{"compound": "cubic yttria", "system": "(N_O + N_O) complex, charge +2, spin 1, about C2 symmetry, nucleus: Y with 5 O at 2.17 to 2.28 Å and 1 N at 2.56 Å, 2.56 Å from the atom with the most spin, mean of 4 alike", "method": "DFT-HSE06", "remark": "the isotropic part lacks core polarization", "isotropic part of the ⁸⁹Y hyperfine tensor [MHz]": -9.59, "⁸⁹Y dipolar hyperfine coupling constant T (A∥ = A_iso + 2T) [MHz]": -1.32}